We ran r²SCAN on an O atom (bonded to 2 In and 1 Ga; 3.44 Å from the defect) at an O vacancy (charge 0; the missing O was bonded to 2 In and 1 Ga; nearest metals In at 1.7 Å, In at 2.1 Å, Ga at 2.4 Å, Ga at 3.1 Å and Ga at 3.4 Å) in melt-quenched amorphous InGaZnO4 (quench rate 270 K/ps) (remark: such values missed their lab check; a learned potential made the glass; the structure isn't a minimum in HSE06) and found that its ¹⁷O NMR quadrupolar coupling parameter C_Q is 5.79 MHz and its electric field gradient asymmetry parameter is 0.52.